{"formula": "rhombohedral MoS2", "case": "iodine-on-sulfur substitution (IS), at the 3a Wyckoff position with 3 Mo nearest neighbours, average distance 2.40 Å", "xc": "r2SCAN+rVV10 with HSE06 band edges", "remark": "a charge may not be stable; this method missed its lab check", "lowest stable charge state q [e]": -1}
{"formula": "orthorhombic Pca2₁ Hf0.5Zr0.5O2", "case": "+2% biaxially strained (011) film, disorder represented by a single Hf16Zr16O64 SQS, concerted polarization flip via Pbcm as the oxygens pass between cations from one side of their plane to the other", "xc": "r2SCAN+rVV10", "remark": "this method missed its lab check; real films switch at far lower fields", "E_c,int from the path's maximum slope, forward direction [MV/cm]": 14.6, "ideal coercive field from the steepest point of the switching energy profile, backward [MV/cm]": 14.9}
{"formula": "SiCl4/C54-TiSi2(111) (Si termination, C6H6 precoverage 1.7 nm⁻²)", "case": "supercell area of 1.82 nm²", "xc": "rev-vdW-DF2", "largest Cl-Si bond length inside the adsorbate [Å]": 2.04}
{"formula": "reaction Si2H6* → 2 SiH3* on Si-terminated IrSi(011) (axes b < a < c) precovered with 4.4 PF3 per nm²", "case": "supercell area of 1.57 nm²", "xc": "harmonic transition-state theory on optB88-vdW//rev-vdW-DF2", "remark": "the same calculation in rev-vdW-DF2 missed its lab check on clean surfaces' barriers; only an estimate, as no saddle converged; further bonds break past the saddle", "log10 k_f(200 °C) in s⁻¹": -5.3, "log10 k_f(300 °C) in s⁻¹": -2.6, "log10 k_f(400 °C) in s⁻¹": -0.6, "log10(s_r) at 300 °C, with s_r the reactive sticking coefficient without blocking by the layer": -14.0}
{"formula": "beta-Si3N4", "sg": "P6_3/m, hexagonal", "case": "titanium-on-silicon substitution next to a carbon-on-silicon substitution (TiSi–CSi), charge -3, spin 1/2, about C1 symmetry, nucleus: Ti with 4 N at 1.91 to 2.07 Å, part of the defect and with the most spin", "xc": "PBEsol on HSE06 geometries", "remark": "not checked against measurements; the sign means little, as η is near 1", "e²qQ/h of ⁴⁷Ti [MHz]": 34.8}
{"formula": "reaction Al(CH3)3* → Al(CH3)2* + CH3* on Al-terminated γ-TiAl(110) precovered with 17.5 F per nm²", "case": "supercell area of 1.37 nm²", "xc": "optB88-vdW//rev-vdW-DF2", "remark": "the same calculation in rev-vdW-DF2 missed its lab check on clean surfaces' barriers; the layer has a lower arrangement that the search missed; the barrier may be too high, as the path starts above the reactants' lowest state; the surface itself rearranges; the search may have missed a lower arrangement of the layer; may include a further rebuilding of the surface; it binds differently on the clean surface", "ΔΔE_TS (covered − clean, each vs. gas phase) [eV]": 0.55}
{"formula": "Bi at an W site in a-W64B20N16", "case": "average over sites", "xc": "DFT-r2SCAN", "remark": "not checked against measurements; a learned potential made the glass; only 1 site gave a value; sites were chosen for an easy hop of the host's atom", "dopant–vacancy pair binding energy, adjacent W vacancy, positive if attractive [eV]": 1.44}
{"formula": "V_O with added H near the a-HfO2/a-SiO2 interface", "case": "2.7 angstroms inside the HfO2 (amorphous) from interface 1", "xc": "DFT-HSE06", "remark": "one site in one model; the passivant doesn't stay bonded at the defect", "net spin moment of the cell at charge +3 [μ_B]": 0.00, "nearest-neighbor distance of the H atom, to O, charge state +3 [Å]": 0.998, "intrinsic atomic orbital (IAO) partial charge of H in charge state +3 [e]": 0.38}